Computed values

NaBrF2 in R-3m, under biaxial strain of -3.6% in the (0001) plane, other dimensions fixed | DD-RSH-CAM | computed band gap 5.65 eV
K3Cl2Br in P-3m1 | HSE06@PBE | computed band gap 5.81 eV
SrCaMgGa7 in P-4m2 | DFT-PBEsol | computed band gap 0.00 eV
SrAgAl in P-62m | HSE12s | computed band gap 0.00 eV
DyNiAl2 in Cmcm | DFT-PBEsol | computed band gap 0.00 eV
HgZn3SSe3 in Cm, (001) biaxial strain, ε = +2.4% | DFT-HSE06 | computed band gap 1.57 eV
C4H6O2 in Fdd2 | LAK | computed band gap 5.12 eV
perovskite ScVO3 | r2SCAN+D3(BJ)-ATM | computed band gap 0.39 eV
Hf2Co3Si in P63/mmc | DFT-HSE06 | computed band gap 0.00 eV
InMnVF6 in P312, ε_[11-20] = -2.4%, uniaxial | DFT-HSE06 | computed band gap 3.10 eV
In2AlGaP2As2 in Cmm2 | DFT-HSE06 | computed band gap 1.53 eV
epsilon-FeSi in P213, -1.5% uniaxial strain along [110] | DFT-HSE06 | computed band gap 1.45 eV [expt.: unstrained FeSi (ε, B20, P213): band gap 0.06 eV]
Ni5In2 in Cccm | HSE12s | computed band gap 0.00 eV
Cs2RbAuF6 in Fm-3m | DFT-r2SCAN (remark: doubtful: a missing or small moment may come from starting with too little spin, or none) | computed band gap 0.00 eV
Rb4BeAsP in P1 | DD-RSH-CAM | computed band gap 2.11 eV
Zn2SeS in P-4m2 | LAK | computed band gap 2.44 eV